Simulation summary

When a Ga atom (bonded to 4 O at 1.81 to 1.88 Å) in underdense amorphous InGaZnO₄ of density 5.24 g/cm³ (defect-free, melt-quenched sample 4) is calculated with LAK on r2SCAN geometries (remark: such values missed their lab check; a learned potential made the glass), the ⁷¹Ga C_Q is 14.6 MHz.